LDA predicts that an antimony dopant on a tin site (Sb_{Sn}) (site 2 of 5) in Sn5Ge8Si (space group Cm) (1 out of 15) has a substitutional energy of 0.6 eV.

r²SCAN+SOC gives an aluminum dopant on a mercury site (Al_{Hg}) (4-fold site) in Cs5Hg19 (space group I4/m) (1 out of 19) (remark: doubtful: it includes the strain energy of another functional's geometry) a substitutional energy of 0.9 eV.

r²SCAN gives Ge substituting for Sb (site 1 of 2) in In6NPSb4 (space group Pmm2) (1 in 8) a substitutional energy of 0.8 eV.

optB88-vdW gives a selenium dopant on an antimony site (Se_{Sb}) (site 2 of 3) in ordered InAs0.4Sb0.6 (space group Cm) (1 out of 9) (remark: doubtful: it includes the strain energy of another functional's geometry) a substitutional energy of -0.7 eV.

PBEsol predicts that Sb substituting for As in InGa3P3As (space group R3m) (1 in 4) has a substitutional energy of 1.0 eV.

optB88-vdW gives a zinc dopant on an indium site (Zn_{In}) (4-fold site) in CaIn5O8 (space group F-43m) (1 out of 20) (remark: doubtful: it includes the strain energy of another functional's geometry) a substitutional energy of -0.6 eV.

r²SCAN+rVV10 predicts that an arsenic dopant on a titanium site (As_{Ti}) in tetragonal SrTiO3 (space group I4/mcm) (1 out of 8) has a substitutional energy of 7.2 eV.

r²SCAN+rVV10 predicts that Li substituting for Au in delta-AuSn (space group P63/mmc) (1 in 16) has a substitutional energy of -0.5 eV.

SCAN gives an antimony dopant on a phosphorus site (Sb_{P}) (next to 3 Al and 1 In) in ordered In0.25Al0.75P0.5As0.5 (space group P1) (1 out of 12) (remark: doubtful: it includes the strain energy of another functional's geometry) a substitutional energy of 1.1 eV.

HSE06 predicts that Zr substituting for Ta in TaSiC2 (space group P-4m2) (1 in 8) (remark: doubtful: it includes the strain energy of another functional's geometry) has a substitutional energy of -0.4 eV.

optB88-vdW predicts that a zirconium dopant on a hafnium site (Zr_{Hf}) (15-fold site) in Hf2TiPd4As4 (space group P1) (1 out of 6) (remark: doubtful: it includes the strain energy of another functional's geometry) has a substitutional energy of -0.2 eV.

HSE06 gives a platinum dopant on an indium site (Pt_{In}) in rock-salt InTe (1 out of 16) (remark: doubtful) a substitutional energy of 0.2 eV.

r²SCAN predicts that a hafnium dopant on a tantalum site (Hf_{Ta}) in Ta3Ir (space group Pm-3n) (1 out of 24) (remark: doubtful) has a substitutional energy of 0.0 eV.

r²SCAN predicts that a palladium dopant on a silicon site (Pd_{Si}) (next to 4 Hf and 4 Si) in HfSi2 (space group C2/c) (1 out of 20) has a substitutional energy of -0.5 eV.

MS-PBEl predicts that an iron dopant on a manganese site (Fe_{Mn}) in ordered Zr0.5Ti1.5Mn (space group P4/mmm) (1 out of 8) (remark: doubtful: it includes the strain energy of another functional's geometry) has a substitutional energy of -0.4 eV.

r²SCAN predicts that a germanium dopant on a silver site (Ge_{Ag}) in α′-Ag3In (1 out of 24) (remark: doubtful) has a substitutional energy of 0.7 eV.

r²SCAN+D3(BJ) gives a selenium dopant on a tellurium site (Se_{Te}) (6-fold site) in hexagonal Sb2Te (1 out of 12) a substitutional energy of -0.2 eV.

PBEsol predicts that a calcium dopant on a lanthanum site (Ca_{La}) (14-fold site) in La5AgPb3 (space group P63/mcm) (1 out of 20) has a substitutional energy of -0.1 eV.

r²SCAN+D3(BJ)-ATM predicts that a mercury dopant on an aluminum site (Hg_{Al}) (site 1 of 2) in Ga3Al2N4P (space group Cm) (1 out of 6) has a substitutional energy of 5.0 eV.

HSE06 predicts that an antimony dopant on a selenium site (Sb_{Se}) in ordered GeS0.5Se0.5 (space group P3m1) (1 out of 9) (remark: doubtful: it includes the strain energy of another functional's geometry) has a substitutional energy of 1.0 eV.

PBEsol predicts that Ca substituting for Ba in BaLaTi2O5 (space group P4/mmm) (1 in 4) has a substitutional energy of 0.5 eV.

PBEsol gives an antimony dopant on a selenium site (Sb_{Se}) in a sheet of ordered SnS1.5Se0.5 (1 out of 6) a substitutional energy of 2.0 eV.

r²SCAN predicts that a selenium dopant on a phosphorus site (Se_{P}) in B4N3P (space group Amm2) (1 out of 8) has a substitutional energy of 3.7 eV.

TM gives a palladium dopant on a germanium site (Pd_{Ge}) in orthorhombic MgGeN2 (1 out of 8) (remark: doubtful: it includes the strain energy of another functional's geometry) a substitutional energy of 5.7 eV.